{"formula": "the reaction CH3C(CH2)OH* → CH3C(CH)OH* + H* on Pt(111)", "xc": "non-spin-polarized r2SCAN+rVV10//rev-vdW-DF2 in VASP", "remark": "the same calculation in rev-vdW-DF2 missed its lab check; these minima needn't be the lowest", "forward reaction barrier relative to the local minimum directly before the TS [eV]": 0.600, "barrier of the reverse reaction from the nearest minimum on the product side of the transition state [eV]": 0.635}
{"formula": "reaction CH3CHNCH3* → CH3CNCH3* + H* on η2-CuAl(001)", "xc": "non-spin-polarized r2SCAN+rVV10//rev-vdW-DF2 in VASP", "remark": "the same calculation in rev-vdW-DF2 missed its lab check; these minima needn't be the lowest", "forward reaction barrier relative to the local minimum directly before the TS [eV]": 0.242, "barrier of the reverse reaction from the nearest minimum on the product side of the transition state [eV]": 0.383}
{"formula": "conversion of the ring species cyclo[CH(O)CH2CH2CHCHCH2CH2CH]* to cyclo[CCH(O)CH2CH2CHCHCH2CH2]* with release of H* onto Rh(100)", "xc": "non-spin-polarized r2SCAN+rVV10//rev-vdW-DF2 in VASP", "remark": "the same calculation in rev-vdW-DF2 missed its lab check; these minima needn't be the lowest", "forward reaction barrier relative to the local minimum directly before the TS [eV]": 0.069, "barrier of the reverse reaction from the nearest minimum on the product side of the transition state [eV]": 0.767}
{"formula": "the reaction CH2CH* → CH2* + CH* on tetragonal MoSi2(110)", "xc": "non-spin-polarized r2SCAN+rVV10//rev-vdW-DF2 in VASP", "remark": "the same calculation in rev-vdW-DF2 missed its lab check; these minima needn't be the lowest", "forward reaction barrier relative to the local minimum directly before the TS [eV]": 0.706, "barrier of the reverse reaction from the nearest minimum on the product side of the transition state [eV]": 1.452}